Calculated properties

4H-SiC in P63mc, B on Si's site next to Ga on Si's site, 4H polytype, charge 0, on the Si site with 4 C at 1.89 to 1.90 Å by DFT-r2SCAN (remark: such values missed their lab check) → initial-state C 1s binding-energy shift from the perfect crystal (one atom 1.2 Å from the defect's centre) 0.64 eV, initial-state C 1s binding-energy shift from the perfect crystal (one atom 2.3 Å from the defect's centre) 0.05 eV, initial-state C 1s binding-energy shift from the perfect crystal (one atom 2.4 Å from the defect's centre, the 3rd highest in value of 3 sorts there) -0.31 eV, initial-state C 1s binding-energy shift from the perfect crystal (one atom 2.4 Å from the defect's centre, the 2nd highest in value of 3 sorts there) -0.20 eV, initial-state C 1s binding-energy shift from the perfect crystal (one atom 2.4 Å from the defect's centre, the highest in value of 3 sorts there) 0.15 eV, initial-state Si 2p binding-energy shift from the perfect crystal (mean over 2 atoms 2.6 Å from the defect's centre) -0.15 eV